Simulation summary

Within PBE0-D3(BJ)//ωB97X-D3(BJ), the product complex of the gas-phase ligand exchange AlHCl2 + SiH4 → AlH2Cl + SiH3Cl (singlet) (remark: not checked against measurements) is found to have a relative enthalpy ΔH at 298 K (isolated reactants taken as zero) of 31.6 kJ/mol.
Within PW6B95-D3(BJ)//ωB97X-D3(BJ), the reactant complex of the gas-phase ligand exchange Mo(CH2CHCH2)Cp(CO)2 + AlI3 → MoCpI(CO)2 + Al(CH2CHCH2)I2 (calculated as a singlet) (remark: not checked against measurements) is found to have a relative enthalpy ΔH at 298 K (isolated reactants taken as zero) of -88.6 kJ/mol.